Formula, Space group, Case, Functional, Result, lab value
CdZnS2, Pmn21, -, r2SCAN+SOC, ΔEf -0.90 eV per atom, -
Ag2Au2Sn, Cm, -, r2SCAN meta-GGA, average volume per atom 18.6 Å^3/atom, -
Ga2Al2AsP3, P3m1, -, r2SCAN meta-GGA, ΔEf -0.61 eV per atom, -
Ag2Ga2SeSTe2, C2, +0.5% biaxial strain in the (001) plane, DFT (PBEsol), average volume per atom 25.9 Å^3/atom, -
HfIrGa5, P4/mmm, -, DFT (PBEsol), ΔEf -0.43 eV per atom, -
AuMg4, I4/mmm, -, MS-B86bl, ΔEf -0.27 eV per atom, -
B4P3Sb, P3m1, -0.5% uniaxial strain along [1-100], HSE06 hybrid DFT, calculated energy gap 0.59 eV, -
Na2AgCl3, Immm, -1% biaxial strain in the (001) plane, HSE06 hybrid DFT, calculated Eg (direct) 4.567 eV; strain energy per atom 0.677 meV/atom; avg. in-plane stress (+ = tension) -0.487 GPa, -
CoNiCu4, P4/mmm, -, r2SCAN+rVV10, average volume per atom 11.0 Å^3/atom, -
Cd4STe3, I-42m, -, HSE06 hybrid DFT, θD from elastic constants 176.2 K, -
nickel monoboride, Pnma, -, r2SCAN meta-GGA, density ρ 7.283 g cm⁻³; avg. NN distance rNN 1.947 Å; a 5.451 Å; unit-cell parameter b 2.957 Å; unit-cell edge length c 3.932 Å; shortest Ni–X distance (X any atom) 2.116 Å, "NiB (orthorhombic, Cmcm): density = 7.17 g/cm³ (theoretical density)"
In5NP4, R3m, -1.5% uniaxial strain along [0001], DFT (PBEsol), "strain energy per atom 1.906 meV/atom; σ (uniaxial, tension positive) -1.713 GPa", -